crystal; space group; method; Bader volume averaged over Mg sites [Å3]; Bader volume averaged over Ga sites [Å3]
MgGa7; Fm-3m; r2SCAN; 6.3; 19.5